Formula, Functional, Density of states within about 0.2 eV of the Fermi energy [states/eV per atom], Average Fermi velocity [10⁵ m/s]
bcc palladium, PW91, 1.243, 4.915